DFT results

With DFT (r2SCAN), we obtain for the (001) surface of Mg5Pd6Bi (P4/mmm) a work function of 4.3 eV.
Calculations on a (131)-oriented surface of orthorhombic LaMn2Ni3 (Cmmm, orthorhombic) with DFT (r2SCAN) yield a work function of 3.4 eV.